Hf3Pd2CuAl3 [P-62m, hexagonal] by DFT-r2SCAN -> formation energy -0.64 eV/atom
Sc4PdPt2Zn [R-3m, rhombohedral] by DFT-r2SCAN -> quadrupole coupling size (Zn) 0.653 MHz, highest NQR line (Zn) 0.196 MHz
Cs4Ag3F10 [I4/mmm, tetragonal] by DFT-r2SCAN -> magnetic moment 0.06 μB/atom
Pd8P2Te [C2/m, monoclinic] by DFT-r2SCAN -> resistivity times mean free path along worst axis 23.4 ×10⁻¹⁶ Ω m²